Simulation summary

Compound & Space group & experiment & Theory & Remark & Heat of formation [eV per atom] \\
\hline
InGa$_{2}$AlO$_{6}$ & R$\bar{3}$, #148 & - & MACE-MPA-0 (machine-learned potential) & - & -2.13 \\
ZrSSe & P21/m & - & PET-OMAD-S+D3(BJ) (machine-learned potential) & - & -1.51 \\
Hf$_{2}$GeN$_{4}$ & P$\bar{3}$m1, #164 & - & DFT (r2SCAN) & doubtful & -0.89 \\
zinc monoselenide & P6$_{3}$/mmc, #194 & ZnSe (F-43m): formation enthalpy = -163 kJ/mol (298 K) & r²SCAN+D3(BJ) & doubtful: it includes the strain energy of another functional's geometry & -0.52 \\
MoW2H3 & Cmcm & - & DFT (PBEsol) & - & 0.00 \\
Mn$_{2}$Pb & P6$_{3}$/mmc, #194 & - & TM & doubtful: it includes the strain energy of another functional's geometry & 0.43 \\
CdHg2ZnTeS3 & Amm2 & - & vdW-DF3-opt2 & doubtful: it includes the strain energy of another functional's geometry & -0.42 \\
TaGa$_{2}$ & P4/mmm, #123 & - & AM05 & - & -0.02 \\
Pb$_{2}$AlNbO$_{6}$ & Fm$\bar{3}$m, #225 & - & r²SCAN+rVV10 & - & -2.42 \\
hexagonal Ti-Ru-Ag-Al compound Ti2RuAgAl2 & P-6m2 & - & PBEsol+SOC & doubtful: it includes the strain energy of another functional's geometry & -0.38 \\
Ca2Y4Pt5Au & I4/mmm & - & revTPSS & doubtful: it includes the strain energy of another functional's geometry & -0.96 \\
MnFe$_{2}$Pt & R$\bar{3}$m, #166 & - & optB88-vdW & not the ground state; doubtful: it includes the strain energy of another functional's geometry & 0.13 \\